First-principles data

We ran r²SCAN+rVV10 on tetragonal Sn2CsI5 (space group P4/mmm) and found that its energy of formation is -0.77 eV per atom.